Calculated properties

Sr<sub>4</sub>CrN<sub>4</sub> in Pnma by HSE06 -> calculated VBM–CBM gap 2.04 eV